Calculated properties

When unstrained BN (hexagonal (α-BN), P63/mmc) is measured, the band gap is 6.0 eV (approximate). HSE06 gives w-BN (No. 186) (with +1.5% equibiaxial strain applied parallel to (0001)) a theoretical maximum gap around the Fermi energy of 6.642 eV and a theoretical energy gap between occupied and unoccupied states of 6.642 eV.